| Crystal | Symmetry | Theory | Result |
|---|---|---|---|
| HgYCsSe3 | Cmcm | r²SCAN+rVV10 | electron effective mass 0.30 electron masses |
| IrNiFeMo | I-4m2 | r²SCAN | states at Fermi level with spin-orbit coupling 0.56 per eV per atom |